{"compound": "ilmenite-type cobalt(II) titanate", "method": "PBE+U", "magnetic moment [μB/atom]": 0.0}
{"compound": "SrI2 (strontium iodide)", "space_group": "Pnma", "system": "uniaxially strained by +1.5% along [100]", "method": "PET-MAD-S 1.6 (machine-learned potential)", "energy relative to the unstrained cell [meV/atom]": 0.667, "uniaxial stress, positive in tension [GPa]": 0.321}
{"compound": "Ca1 La2 O6 V1", "space_group": "R-3", "method": "r2SCAN meta-GGA", "magnetic moment [μB/atom]": 0.1}
{"compound": "Al1 Cu1", "space_group": "Pm-3m", "method": "r2SCAN meta-GGA", "formation energy [eV/atom]": -0.2, "experimental value": "Al1 Cu1 (η2, C2/m): formation enthalpy -0.207 eV/atom"}
{"compound": "C2 W1 Zr1", "space_group": "P-6m2", "method": "PET-OMat-S (machine-learned potential)", "elastic constant C44 [GPa]": 114.1, "Poisson's ratio (Hill average)": 0.282, "longitudinal speed of sound in a polycrystal [km/s]": 6.445, "transverse speed of sound in a polycrystal [km/s]": 3.551, "elastic Debye temperature [K]": 522.3}
{"compound": "MgCd2SnO4", "space_group": "Amm2", "system": "-1% uniaxial strain along [010]", "method": "PBE+D3(BJ)", "calculated smallest direct gap [eV]": 0.597}
{"compound": "Al5P4As", "space_group": "Imm2", "method": "GFN1-xTB (tight binding)", "volume [Å³/atom]": 21}
{"compound": "Cu2 Nb1 O6 Ta1", "space_group": "R3", "system": "under an applied pressure of 6 GPa", "method": "GLLB-SC", "electron effective mass [m_e]": 0.79}